Computed values

r²SCAN+rVV10 predicts that C10H4N2S2 (P-1) has a field gradient Vzz (N) of -7.61 ×10²¹ V/m², a field gradient's asymmetry (N) of 0.33, a quadrupole coupling size (N) of 3.76 MHz, a highest NQR line (N) of 3.13 MHz, a field gradient Vzz (S) of 17.4 ×10²¹ V/m² and a field gradient's asymmetry (S) of 0.65.